{"compound": "YAu2Al2", "space_group": "I4/mmm", "system": "(100)-oriented surface, 8.2 Å film", "method": "DFT (LDA)", "work function [eV]": 4.35}
{"compound": "ordered Hf0.4Zr0.6Se0.8Te1.2", "space_group": "Cm", "system": "nanosheet, 1 layer", "method": "rVV10", "work function [eV]": 5.00}
{"compound": "Ru2AlP", "space_group": "Cmcm", "system": "(100) surface, 4.6 Å film", "method": "SOGGA", "work function [eV]": 4.37}
{"compound": "ScCuGa2", "space_group": "Cmcm", "system": "(001)-oriented surface, 9.5 Å film", "method": "DFT-r2SCAN", "work function [eV]": 4.36}
{"compound": "BaCd", "space_group": "Pm-3m", "system": "(110) surface, 5.9 Å film", "method": "DFT-HSE06", "work function [eV]": 2.43}
{"compound": "Y6Ru5Ag", "system": "(001) film, about 7 Å thick ({110} on the underlying cubic axes), with Fe for the outermost Ru", "method": "DFT-HSE06", "work function [eV]": 3.48}
{"compound": "ZrInTe", "space_group": "I4/mmm", "system": "(100)-oriented surface, 4.0 Å film", "method": "r2SCAN+SOC", "work function [eV]": 4.25}
{"compound": "ScAl2Si2", "space_group": "P-3m1", "system": "(0001)-oriented surface, 12.3 Å film", "method": "HSE12", "work function [eV]": 4.09}
{"compound": "Mg5Rh6Bi", "space_group": "Cmmm", "system": "(010)-oriented surface, 6.6 Å film", "method": "N12", "work function [eV]": 4.07}
{"compound": "IrSnS4", "space_group": "C2/m", "system": "nanosheet, 2 layers", "method": "rVV10", "work function [eV]": 6.31}
{"compound": "Ca4AuZn", "space_group": "P4/mmm", "system": "(110) surface, 10.3 Å film", "method": "DFT-PBEsol", "work function [eV]": 2.95}
{"compound": "CuAsSe", "space_group": "Pnma", "system": "(100)-oriented surface, 5.8 Å film", "method": "DFT-r2SCAN", "work function [eV]": 4.52}
{"compound": "WSnS2Se2", "system": "selenium-site tellurium (Te(Se)) (2-fold site) in a sheet, 8.33% Te", "method": "DFT-r2SCAN", "remark": "doubtful", "work function [eV]": 5.83}
{"compound": "Pt3Ag2", "space_group": "P-3m1", "system": "(10-11)-oriented surface, 9.4 Å film", "method": "DFT-r2SCAN", "work function [eV]": 4.90}
{"compound": "Mg2Ir3Sb", "space_group": "P-3m1", "system": "(10-10)-oriented surface, 15.3 Å film", "method": "DFT-r2SCAN", "work function [eV]": 4.15}
{"compound": "Ti3V2N4", "space_group": "C2/m", "system": "(001)-oriented surface, 18.6 Å film", "method": "r2SCAN+D3(BJ)-ATM", "work function [eV]": 3.85}
{"compound": "Sc2O", "space_group": "I41/amd", "system": "(001)-oriented surface, 12.0 Å film", "method": "HSE12s", "work function [eV]": 3.22}
{"compound": "Hf2SiAsTe2", "system": "neutral Hf-on-Te antisite in a sheet, 54-atom cell", "method": "TM", "remark": "doubtful", "work function [eV]": 4.09}
{"compound": "Sr2Ca2Mg", "space_group": "I4/mmm", "system": "(110)-oriented surface, 11.7 Å film", "method": "r2SCAN+SOC", "work function [eV]": 2.74}
{"compound": "MgTi4N5", "space_group": "Immm", "system": "(001)-oriented surface, 14.9 Å film", "method": "DFT-r2SCAN", "work function [eV]": 3.16}
{"compound": "Hf3Ni2Zn9", "space_group": "Immm", "system": "(010)-oriented surface, 9.1 Å film", "method": "mBEEF", "work function [eV]": 4.52}
{"compound": "Ge2Te3", "space_group": "P-31m", "system": "nanosheet, 1 layer", "method": "r2SCAN+SOC", "work function [eV]": 5.08}
{"compound": "SrLaAu3", "space_group": "Cmcm", "system": "(001)-oriented surface, 9.1 Å film", "method": "DFT-PBEsol", "work function [eV]": 3.29}
{"compound": "ScPd3Au3", "space_group": "R-3", "system": "(0001)-oriented surface, 9.3 Å film", "method": "DFT (LDA)", "work function [eV]": 5.08}